Computed values

Formula, Symmetry, System, Theory, Remark, Result
Zn2MgO3, I-4m2, (001) in-plane biaxial strain of +1%, GGA-PBEsol, -, elastic strain energy 0.561 meV per atom; average in-plane stress (tensile positive) 0.904 GPa
SrMg2As2, P-3m1, +3% uniaxial strain along [0001], GGA-PBEsol, -, elastic strain energy 5.326 meV per atom; uniaxial stress σ (positive in tension) 2.339 GPa
AgMgCsS2, Cmme, "+3% biaxial strain in (010), no Poisson relaxation", AM05, -, elastic strain energy 7.925 meV per atom; average in-plane stress (tensile positive) 1.435 GPa
SnSi3, R-3m, (0001) in-plane biaxial strain of +3%, GGA-PBEsol, -, elastic strain energy 20.51 meV per atom; average in-plane stress (tensile positive) 4.439 GPa
cubic cesium potassium antimonide, -, (001) in-plane biaxial strain of -1%, BEEF-vdW, -, elastic strain energy 0.556 meV per atom; average in-plane stress (tensile positive) -0.194 GPa
AlCuMg2Se4, I-42m, (100) in-plane biaxial strain of -1.5%, GGA-PBEsol, -, elastic strain energy 1.941 meV per atom; average in-plane stress (tensile positive) -0.886 GPa
B4P2AsSb, P-4m2, -3% strain applied along the [001] axis, GGA-PBEsol, -, elastic strain energy 9.486 meV per atom; uniaxial stress σ (positive in tension) -7.335 GPa
TaHf3O, Pm-3m, "under uniaxial strain of +4.5% in the [110] direction, other dimensions fixed", PET-OMat-S (machine-learned potential), -, elastic strain energy 26.32 meV per atom; uniaxial stress σ (positive in tension) 10.26 GPa
HP3-silicon disulfide, -, "under uniaxial strain of +2.25% in the [110] direction, other dimensions fixed", PET-OMat-S (machine-learned potential), -, elastic strain energy 1.369 meV per atom; uniaxial stress σ (positive in tension) 0.815 GPa
anatase (titanium dioxide), -, +0.8% strain applied along the [001] axis, r²SCAN, -, elastic strain energy 0.270 meV per atom; uniaxial stress σ (positive in tension) 0.946 GPa
TiHfS4, P-3m1, (0001) in-plane biaxial strain of +1.2%, r²SCAN+D3(BJ), -, elastic strain energy 2.954 meV per atom; average in-plane stress (tensile positive) 2.071 GPa
PbSnSSe, P2/m, -1% uniaxial strain along [100], GGA-PBEsol, -, elastic strain energy 0.486 meV per atom; uniaxial stress σ (positive in tension) -0.595 GPa
GaAlSb2O8, P2, (001) in-plane biaxial strain of -1%, GGA-PBEsol, -, elastic strain energy 2.423 meV per atom; average in-plane stress (tensile positive) -3.810 GPa
Pd2Ta3, I4/mmm, (001) in-plane biaxial strain of +2%, r²SCAN+SOC, doubtful, elastic strain energy 11.09 meV per atom
CdHfN2, R-3m, "+1.6% biaxial strain in the (0001) plane, other dimensions held", DFT-LDA, -, elastic strain energy 9.789 meV per atom; average in-plane stress (tensile positive) 8.351 GPa
Hf2ZrSSe5, Cm, +1% biaxial strain in the (001) plane, r²SCAN+D3(BJ), -, elastic strain energy 2.248 meV per atom; average in-plane stress (tensile positive) 1.422 GPa
inverse perovskite SnCa3O, -, (110) in-plane biaxial strain of +0.75%, PET-OMat-S+D3(BJ) (machine-learned potential), -, elastic strain energy 1.081 meV per atom; average in-plane stress (tensile positive) 1.039 GPa
AlGaIn2O6, P-6m2, "+2.4% biaxial strain in (0001), no Poisson relaxation", PET-OMAD-S (machine-learned potential), -, elastic strain energy 16.31 meV per atom; average in-plane stress (tensile positive) 9.140 GPa
cooperite (platinum(II) sulfide), -, "under uniaxial strain of +2% in the [100] direction, other dimensions fixed", PET-OMat-S (machine-learned potential), -, elastic strain energy 4.092 meV per atom; uniaxial stress σ (positive in tension) 3.491 GPa
CoIrNb, P6_3/mmc, +2.4% strain applied along the [11-20] axis, PET-OMat-S (machine-learned potential), -, elastic strain energy 7.851 meV per atom; uniaxial stress σ (positive in tension) 7.405 GPa
Mg2Cd3S4Se, R3m, +1.5% biaxial strain in the (10-10) plane, GGA-PBEsol, -, elastic strain energy 2.654 meV per atom; average in-plane stress (tensile positive) 1.156 GPa
Sr2AsCl, R-3m, "+3% biaxial strain in (0001), no Poisson relaxation", SevenNet-l3i5 (machine-learned potential), -, elastic strain energy 11.98 meV per atom; average in-plane stress (tensile positive) 1.894 GPa
tantalum monoboride, Cmcm, shear strain of +1.5% between the [100] and [010] directions, MACE-MPA-0 (machine-learned potential), -, elastic strain energy 2.031 meV per atom; shearing stress (τ) 3.828 GPa
InSc2YN4, Pmm2, (010) in-plane biaxial strain of -2%, optPBE-vdW, -, elastic strain energy 12.24 meV per atom; average in-plane stress (tensile positive) -7.905 GPa
TiPtSi, F-43m, "+1% biaxial strain in the (001) plane, other dimensions held", r²SCAN, -, elastic strain energy 3.795 meV per atom; average in-plane stress (tensile positive) 3.786 GPa
LaCO3F, P-62m, shear strain of +3.6% between the [0001] and [11-20] directions, r²SCAN, -, elastic strain energy 1.882 meV per atom; shearing stress (τ) 1.337 GPa
Be4CdS2Se3, Imm2, +1.5% strain applied along the [010] axis, SCAN+rVV10, -, elastic strain energy 1.544 meV per atom; uniaxial stress σ (positive in tension) 1.726 GPa
rocksalt silver chloride, Fm-3m, -0.8% strain applied along the [111] axis, PET-OMAD-S (machine-learned potential), -, elastic strain energy 0.065 meV per atom; uniaxial stress σ (positive in tension) -0.122 GPa
Zn3BeTe4, P-4m2, (100) in-plane biaxial strain of +2.4%, OFR2, -, elastic strain energy 9.526 meV per atom; average in-plane stress (tensile positive) 2.453 GPa
InGaBAlP4, Pm, -2.4% strain applied along the [001] axis, DFT-LDA, -, elastic strain energy 5.177 meV per atom; uniaxial stress σ (positive in tension) -3.650 GPa
ZrHfGe2O8, I-4m2, "+3% biaxial strain in (100), no Poisson relaxation", PET-OMat-S (machine-learned potential), -, elastic strain energy 31.35 meV per atom; average in-plane stress (tensile positive) 12.95 GPa
cubic calcium hexafluorozirconate, -, (001) in-plane biaxial strain of +2.4%, AM05, -, elastic strain energy 10.87 meV per atom; average in-plane stress (tensile positive) 3.502 GPa